ordered Si0.5Ge0.1Sn0.4 [Cm] by MS2 → calculated energy gap between occupied and unoccupied states 0.086 eV
ZrSnS2Se2 [P3m1], neutral Zr-on-Sn antisite, 24-atom cell by LDA → calculated energy gap between occupied and unoccupied states 0.036 eV
D019 Ti3Ga, In_Ga, 1 out of 6 by PBEsol → calculated energy gap between occupied and unoccupied states 0.000 eV
WCrSe4 [P-6m2], Br_Se (next to 3 W), 1 out of 16 by LAK → calculated energy gap between occupied and unoccupied states 0.000 eV
InGa2As3 [Cm], Ga_In^{0}, biaxially strained by +0.8% in the (10-10) plane ({211} in cubic notation), cell of 24 atoms by PBEsol (remark: doubtful: the k-points may have missed a band edge, or a crossing of bands) → calculated energy gap between occupied and unoccupied states 0.020 eV
molybdenite (moly disulfide) [P6_3/mmc], V_S^{0}, biaxially strained by +1.5% in the (0001) plane, cell of 24 atoms by LDA → calculated energy gap between occupied and unoccupied states 0.051 eV
In3PAsSb [P3m1], S substituting for As (site 2 of 2), 25% S by PBE → calculated energy gap between occupied and unoccupied states 0.000 eV
rock-salt AgCl [Fm-3m], Hg substituting for Ag, 12.5% Hg by PBEsol → calculated energy gap between occupied and unoccupied states 0.000 eV